{"compound": "silicon carbide (SiC)", "space_group": "P63mc, #186", "system": "indium occupying the silicon site at a single Shockley fault with (4,2) stacking on the (0001) plane, 6H stacking, Zhdanov indices ordered towards the Si face, total charge -1 e", "method": "HSE06 on r2SCAN geometries", "remark": "not checked against measurements", "segregation energy (on the site nearest the fault plane, negative if bound, from the side of the polar fault on which the guest's energy is lower) [eV]": 0.018, "segregation energy (on the lowest site near the fault, negative if bound, from the side of the polar fault on which the guest's energy is lower) [eV]": -0.046}
{"compound": "one Nb atom on free-standing pristine monolayer 1H-WS2", "method": "r2SCAN+rVV10", "remark": "not checked against measurements; a trap on the path costs more to leave; assumes that the spin changes freely", "barrier to pass through the sheet from where it lands [eV]": 2.94}
{"compound": "trigonal tellurium", "system": "Si interstitial (Si_{i})", "method": "hybrid DFT (HSE06)", "remark": "an unsure finite-size correction; a lower state may be missing; spin-orbit coupling matters here, and is left out; a charge may not be stable; this method missed its lab check", "transition level above valence band (+2/+1) [eV]": 0.13, "transition level below conduction band (+2/+1) [eV]": 0.59, "transition level above valence band (+1/0) [eV]": 0.22, "transition level below conduction band (+1/0) [eV]": 0.50, "transition level above valence band (0/-2) [eV]": 0.68, "transition level below conduction band (0/-2) [eV]": 0.05}
{"compound": "gaseous SiF3(NCO)", "method": "PBE0-D3(BJ)", "dipole moment [D]": 0.21, "HOMO energy [eV]": -9.92, "calculated HOMO-LUMO gap [eV]": 9.40, "zero-point energy [kJ/mol]": 62.6, "standard entropy at 298 K [J/(mol K)]": 358, "harmonic wavenumber of the strongest infrared band [cm-1]": 2439}